Within r2SCAN, rhombohedral tetratin triphosphide (Sn4P3) (R-3m) is found to have a rms displacement at 298 K (Sn, c) of 0.097 Å, a rms displacement at 298 K (Sn, perpendicular to c) of 0.099 Å, a rms displacement at 298 K (P, c) of 0.097 Å and a rms displacement at 298 K (P, perpendicular to c) of 0.090 Å.

monoclinic Y2OS2 (P2_1/c) (T = 300 K) was studied in r2SCAN, where its frequency below which heat is carried (50%) equals 55 cm-1 and its frequency below which heat is carried (90%) equals 163 cm-1.

monoclinic terbium calcium oxyborate (Ca4TbO(BO3)3) (Cm) (T = 300 K) was studied in r2SCAN, where its lattice thermal conductivity (a) equals 1.4 W/(m K), its lattice thermal conductivity (b) equals 1.3 W/(m K) and its lattice thermal conductivity (c) equals 1.8 W/(m K).

Within r2SCAN+rVV10, rhombohedral TbNaSe2 (R-3m) (T = 300 K) is found to have a lattice thermal conductivity of 3.8 W/(m K), an isotopically pure lattice thermal conductivity of 3.8 W/(m K), a lattice thermal conductivity in 100 nm grains of 3.0 W/(m K), a lattice thermal diffusivity of 2.4 mm²/s, an isochoric heat capacity of 1.58 MJ/(m³ K) and a heat capacity weighted anharmonic linewidth percent of frequency of 1.6.

Within r2SCAN+rVV10, monoclinic AlIn2AsSe3 (Cm) (T = 600 K) is found to have a frequency below which heat is carried in 100 nm grains (50%) of 44 cm-1 and a frequency below which heat is carried in 100 nm grains (90%) of 98 cm-1.

Within r2SCAN + SOC, tetragonal PdRb2I2Br4 (I4/mmm) (remark: The undoped crystal's own electrons and holes change the coefficient by 10 μV/K or more up to 10¹⁸ per cm³ at 300 K, up to 10¹⁹ at 600 K and up to 10²⁰ at 900 K, and the second set's often at heavier doping and lower temperature too. Those values, of which some even have their sign reversed, hang on the gap, and on giving electrons and holes the same relaxation time. r2SCAN usually makes a gap too narrow. HSE06 gives these bands a gap of 0.85 eV) is found to have a undoped Seebeck coefficient (300 K) of -459 μV/K, a undoped Seebeck coefficient (600 K) of -297 μV/K and a undoped Seebeck coefficient (900 K) of -246 μV/K.

monoclinic VNb2C2 (C2/m) was studied in r2SCAN, where its root mean square Fermi speed equals 0.42 ×10⁶ m/s, its coupling weighted logarithmic mean phonon energy equals 30 meV, its coupling weighted root mean square phonon energy equals 42 meV, its lambda times mean square phonon energy equals 660 meV², its phonon energy below which half of lambda lies equals 26 meV and its highest phonon energy equals 89 meV.

monoclinic BaMnP2O8 (C2/m) was studied in r2SCAN+U, where its mean phonon frequency (Ba) equals 91 cm-1, its mean phonon frequency (Mn) equals 354 cm-1, its mean phonon frequency (P) equals 631 cm-1 and its mean phonon frequency (O) equals 513 cm-1.

PdP2 (C2/c) was studied in r2SCAN + SOC (remark: The undoped crystal's own electrons and holes change the coefficient by 10 μV/K or more up to 10¹⁸ per cm³ at 600 K and up to 10¹⁹ at 900 K, and the second set's often at heavier doping and lower temperature too. Those values, of which some even have their sign reversed, hang on the gap, and on giving electrons and holes the same relaxation time. r2SCAN usually makes a gap too narrow. HSE06 gives these bands a gap of 0.99 eV), where its undoped conductivity over relaxation time (300 K) equals 0.00013 ×10¹⁸ per Ω m s, its undoped conductivity over relaxation time (600 K) equals 0.075 ×10¹⁸ per Ω m s and its undoped conductivity over relaxation time (900 K) equals 0.83 ×10¹⁸ per Ω m s.

Electrons in monoclinic AlAgSeS (Cc) was studied in r2SCAN + SOC, where its Seebeck coefficient at 600 K (doping 1e+18 per cm³) equals -381 μV/K, its Seebeck coefficient at 600 K (doping 1e+19 per cm³) equals -194 μV/K and its Seebeck coefficient at 600 K (doping 1e+20 per cm³) equals -62 μV/K.

cubic AlIrRuTi (F-43m) (T = 300 K) was studied in r2SCAN, where its frequency below which heat is carried in 100 nm grains (50%) equals 113 cm-1 and its frequency below which heat is carried in 100 nm grains (90%) equals 290 cm-1.

Within r2SCAN+rVV10, monoclinic SnBaTe2 (P2_1/c) is found to have a rms displacement along one axis at 298 K (Ba) of 0.141 Å, a rms displacement along one axis at 298 K (Sn) of 0.158 Å and a rms displacement along one axis at 298 K (Te) of 0.143 Å.

orthorhombic MgSrBaTe3 (Pnma) (T = 600 K) was studied in r2SCAN+rVV10, where its median free path (heat carriers) equals 6.2 nm, its median speed (heat carriers) equals 1.7 km/s and its median lifetime (heat carriers) equals 3.6 ps.

orthorhombic gallium ferrite (Pna2_1) was studied in r2SCAN+U and HSE06, where its highest polar longitudinal frequency equals 759 cm-1.

Within r2SCAN, orthorhombic SrP8N14 (Cmcm) is found to have an electronic permittivity of 3.89, an ionic permittivity of 4.84, a refractive index of 1.97, a birefringence of 0.045, a reflectance below the gap of 0.107 and an electronic polarisability of 31.6 Å³ per formula unit.

Electrons in cubic perovskite STO was studied in HSE06 + SOC, where its Seebeck coefficient at 300 K (doping 1e+18 per cm³) equals -589 μV/K, its Seebeck coefficient at 300 K (doping 1e+19 per cm³) equals -392 μV/K, its Seebeck coefficient at 300 K (doping 1e+20 per cm³) equals -206 μV/K and its Seebeck coefficient at 300 K (doping 1e+21 per cm³) equals -73 μV/K.